{"formula": "an isolated pair of neutral Nb and Hg atoms", "case": "lowest electronic state found, positive if the Hg end is positive", "xc": "scalar-relativistic r2SCAN", "net electric dipole at a pair distance of 0.35 Å [D]": -3.41, "net electric dipole at a pair distance of 0.4 Å [D]": -4.88, "net electric dipole at a pair distance of 0.45 Å [D]": -1.39, "net electric dipole at a pair distance of 0.5 Å [D]": -2.67, "net electric dipole at a pair distance of 0.6 Å [D]": -5.89, "net electric dipole at a pair distance of 0.7 Å [D]": -5.76}
{"formula": "gaseous TiF4(py)", "case": "name: tetrafluoro(pyridine)titanium", "xc": "ωB97M-V without VV10//ωB97X-D3(BJ)", "permanent dipole moment (PDM) [D]": 7.12}
{"formula": "gaseous SiHCl2OCH(CH3)2", "xc": "ωB97X-D3(BJ)", "electric dipole magnitude [D]": 1.74}
{"formula": "gaseous Ru(acac)3", "case": "acac: acetylacetonato", "xc": "PBE0-D3(BJ)", "dipole moment of the molecule, μ [D]": 0.67, "HOMO eigenvalue [eV]": -5.44, "calculated HOMO-LUMO energy gap [eV]": 3.17, "zero-point vibrational energy [kJ/mol]": 894.8, "standard molar entropy at 298 K [J/(mol K)]": 703, "wavenumber of the strongest IR-active mode in the harmonic approximation [cm⁻¹]": 1629}